Q: What does DFT (r2SCAN) give for a CoAuS2(01-12) slab (R-3m, rhombohedral) (nonmagnetic calculation)?
A: The VBM depth below vacuum is 5.60 eV.

Task: estimate the r2SCAN+rVV10 result for a Cs2BaSnTe4(1 1 0) slab (I-42m, tetragonal).
Answer: VBM depth below vacuum 3.51 eV

Task: estimate the DFT (r2SCAN) result for a B4C(0 1 0) slab (Cc, monoclinic).
Answer: VBM depth below vacuum 5.06 eV

Task: estimate the r2SCAN+U+rVV10 result for a 3R-CuInO2(01-12) slab.
Answer: VBM depth below vacuum 5.36 eV

Q: What does r2SCAN+rVV10 give for a rock salt PbS(1 0 0) slab?
A: The VBM depth below vacuum is 4.40 eV.
Experiment gives PbS (Fm-3m) an ionisation energy of 5 eV (photoemission threshold).

Task: estimate the DFT (r2SCAN) result for a Na3MoN3(0 1 0) slab (Pc, monoclinic).
Answer: VBM depth below vacuum 2.90 eV

Q: What does DFT (r2SCAN) give for a ZnGaAsPo(11-20) slab (P3m1, trigonal)?
A: The VBM depth below vacuum is 4.78 eV.

Q: What does DFT (r2SCAN) give for a ScMoO4F(0 0 1) slab (P4/nmm, tetragonal)?
A: The VBM depth below vacuum is 9.55 eV.